Simulation summary

## V_O in a-In-Zn-O (In:Zn = 1:1)
r2SCAN + transition-state theory results
remark: a learned potential made the glass; not checked against measurements
σEa of the defect diffusion coefficient over samples, charge +2, 100 to 400 °C: 0.21 eV

## gas-phase reaction [Ga(NHMe)3]2 → 2 Ga(NHMe)3
a collision-limit estimate on PBE0-D3(BJ) results
remark: not checked against measurements
maximum possible log10 k∞ at 200 °C, k∞ in s⁻¹: 2.6
maximum possible log10 k∞ at 300 °C, k∞ in s⁻¹: 5.7
maximum possible log10 k∞ at 400 °C, k∞ in s⁻¹: 7.8

## CH3CO* → CH3* + CO* on Ru(0001) precovered with 13.8 O atoms/nm², supercell area of 1.02 nm²
RPBE//rev-vdW-DF2 results
remark: not checked against measurements
reaction energy relative to isolated adsorbed species, without coadsorbate interactions: 0.74 eV

## [MoOCl4···SiH3OH]‡ transition state on the gas-phase pathway to MoO(OSiH3)Cl3 + HCl, singlet path; second reactant: a molecular model of a lone silanol, in its smallest model; surface modeled: silica
ωB97X-D3(BJ) results
absolute value of the imaginary frequency: 870 cm⁻¹
Σq_Hirshfeld (atoms of reactant 1): 0.00 e

## AlN (space group P63mc), N vacancy at the pure-edge threading dislocation with b = a, Burgers vector 1/3⟨11-20⟩, line along [0001], glide plane (1-100), core structure: 4 ring, one defect per 10.0 Å of line
dielectric-dependent r2SCAN hybrid on r2SCAN geometries results
remark: the same calculation in r2SCAN missed its lab check in Si; may include the metastable core's own relaxation
defect–dislocation binding energy for q = +1, positive for attraction: 2.51 eV

## wurtzite GaN (space group P63mc), Si on N's site, charge 0, spin 1/2, about C1 symmetry, nucleus: N with 4 Ga at 1.93 to 1.97 Å, 3.26 Å from the atom with the most spin
r2SCAN on HSE06 geometries results
remark: in a test radical the isotropic part was over 25% off the all-electron value
¹⁴N isotropic hyperfine coupling constant: 13.3 MHz
¹⁴N dipolar HFCC A_dip (A∥ = A_iso + 2A_dip): 3.93 MHz

## InGaZnO4 (space group P2/m), gallium-site platinum, cation-ordered cell, M = 1 μB at charge 0, M = 0 μB at charge -1
DD-r2SCAN results
remark: such values missed their lab check
vertical optical ionization energy, electron to the conduction band, initial charge state -1: 2.41 eV
photon energy of vertical emission on hole capture at charge -1, if radiative: 1.67 eV

## reaction 2 Al(CH3CH(CH2)CH3)3(g) + Ni(Me-amd)2(g) → Ni(s) + 2 Al(CH3CH(CH2)CH3)2(Me-amd)(g) + 2 CH3C(CH2)CH3(g) + H2(g), Me-amd: N,N'-dimethylacetamidinate
RPBE//rev-vdW-DF2 results
remark: this method missed its lab check, putting depositions too far uphill
ΔE_rxn (electronic): -2.38 eV
Gibbs free energy of reaction at 200 °C and 1 bar partial pressure of each gas: -3.92 eV
Gibbs free energy of reaction at 300 °C and 1 bar partial pressure of each gas: -4.19 eV
Gibbs free energy of reaction at 400 °C and 1 bar partial pressure of each gas: -4.46 eV